{"compound": "Mn2Tm", "space_group": "P63/mmc, #194", "method": "DFT-r2SCAN", "mean Bader basin volume (Tm) [Å³]": 17.4, "mean Bader basin volume (Mn) [Å³]": 20.1}
{"compound": "Sr7Al4Sn9", "space_group": "Fmm2", "method": "DFT-r2SCAN", "mean Bader basin volume (Sr) [Å³]": 22.1, "mean Bader basin volume (Al) [Å³]": 18.5, "mean Bader basin volume (Sn) [Å³]": 43.7}